DFT results

r2SCAN predicts that a Fe substitutional on Al in B3 aluminum antimonide (charge state 0, 5 unpaired spins) has an isotropic on-site force constant of Fe of 7.2 eV/Å².

r2SCAN predicts that Fe on In's site in bixbyite In2O3 (Ia-3) (S6-symmetric In site, charge +1, 4 unpaired electrons) has a Fe self-force constant along the softest principal axis of 9.3 eV/Å², an on-site force constant of Fe along the intermediate principal axis of 18.9 eV/Å² and an on-site IFC of Fe (stiffest axis) of 21.6 eV/Å².